{"formula": "intermetallic CaZnIn", "sg": "Pnma, No. 62", "case": "neutral missing In atom (VIn), 24-atom supercell", "xc": "DFT-r2SCAN", "mean radial displacement of the defect's first coordination shell (positive outward) [angstrom]": -0.015, "largest displacement of a host atom [angstrom]": 0.220}
{"formula": "TiAgAl3", "sg": "R3m", "case": "neutral Ti-on-Al antisite (next to 9 Al and 3 Ti), 35-atom cell", "xc": "DFT-r2SCAN", "mean radial displacement of the defect's first coordination shell (positive outward) [angstrom]": 0.009, "largest displacement of a host atom [angstrom]": 0.079}
{"formula": "intermetallic Hf2WCr3", "sg": "R-3m, No. 166", "case": "neutral Cr antisite on the Hf site (CrHf), 24-atom supercell", "xc": "DFT-r2SCAN", "remark": "doubtful", "mean radial displacement of the defect's first coordination shell (positive outward) [angstrom]": -0.011, "largest displacement of a host atom [angstrom]": 0.041}
{"formula": "Ca2S (calcium sulfide)", "sg": "R-3m, No. 166", "case": "neutral missing Ca atom (VCa) (3-fold site), 24-atom supercell", "xc": "DFT-r2SCAN", "mean radial displacement of the defect's first coordination shell (positive outward) [angstrom]": 0.049, "largest displacement of a host atom [angstrom]": 0.117}
{"formula": "CrMn2InN (chromium manganese indium nitride)", "sg": "Cmmm, No. 65", "case": "neutral Mn antisite on the Cr site (MnCr), 30-atom supercell", "xc": "DFT-PBEsol", "remark": "doubtful", "mean radial displacement of the defect's first coordination shell (positive outward) [angstrom]": -0.003, "largest displacement of a host atom [angstrom]": 0.025}
{"formula": "α-cristobalite SiO2", "case": "neutral missing Si atom (VSi), 24-atom supercell", "xc": "DFT-r2SCAN", "mean radial displacement of the defect's first coordination shell (positive outward) [angstrom]": -0.216, "largest displacement of a host atom [angstrom]": 0.562}
{"formula": "FeIr6Pt", "sg": "P4/mmm", "case": "neutral Ir vacancy (next to 8 Ir and 4 Pt), 32-atom cell", "xc": "DFT-r2SCAN", "mean radial displacement of the defect's first coordination shell (positive outward) [angstrom]": -0.034, "largest displacement of a host atom [angstrom]": 0.044}
{"formula": "intermetallic LaScAl4", "sg": "C2/m, No. 12", "case": "neutral Sc antisite on the La site (ScLa), 36-atom supercell", "xc": "DFT-r2SCAN", "mean radial displacement of the defect's first coordination shell (positive outward) [angstrom]": -0.065, "largest displacement of a host atom [angstrom]": 0.082}